Q: What does HSE06 on r2SCAN geometries give for a recoiling P atom in GaP (space group F-43m) (bonded to 4 Ga, 144-atom cell at 0 K, kicked along [0.17 -1 0.01], 48° from pointing at a bonded neighbour, on a line that passes 1.6 Å from the Ga atom 4.2 Å ahead, one trajectory after a recoil of 17.2 eV) (remark: not checked against measurements)?
A: The stored energy of the relaxed damage is 7.83 eV.

Q: What does PBEsol on r2SCAN geometries give for a PKA on the Ga sublattice of ordered In₀.₅Ga₀.₅As (ZB with CuAu ordering, 4 As nearest neighbours, 144-atom cell, 0 K, PKA direction [0.33 -1 -0.5], 25° off the nearest-neighbour bond, straight-line miss distance 1.0 Å at the As atom 2.3 Å ahead, single run at 11.9 eV) (remark: not checked against measurements)?
A: The stored energy of the relaxed damage is 3.07 eV.

Q: What does r²SCAN give for a PKA on the O sublattice of InGaZnO₄ (layered, Ga/Zn-ordered structure, axes b < a < c, bonded to 3 In and 1 Zn, 182-atom cell at 0 K, kicked along [-0.12 -1 0.98], 48° from pointing at a bonded neighbour, on a line that passes 0.6 Å from the Ga atom 4.5 Å ahead, one trajectory after a recoil of 15.7 eV) (remark: not checked against measurements)?
A: The stored energy of the relaxed damage is 6.02 eV.

Task: estimate the PBEsol on r2SCAN geometries result for a PKA on the O sublattice of HfO₂ (192-atom monoclinic baddeleyite cell at 0 K, a < b < c setting, β = 99°, one event with 42.8 eV transferred to an atom bound to 4 Hf, knocked approximately 3° away from [100] and 61° away from a bonded neighbour, with the O atom 2.8 Å ahead lying 1.1 Å off the initial line of flight) (remark: not checked against measurements).
Answer: stored energy of the relaxed damage 5.41 eV

Q: What does PBEsol on r2SCAN geometries give for a PKA on the N sublattice of BN (space group F4̄3m) (PKA coordinated by 4 B, 184-atom supercell, 0 K, recoil about 3° off [100] and 52° from the direction to a bonded neighbor, impact parameter 0.2 Å with the N atom 3.6 Å ahead, single trajectory, PKA energy 29.7 eV) (remark: not checked against measurements)?
A: The stored energy of the relaxed damage is 14.84 eV.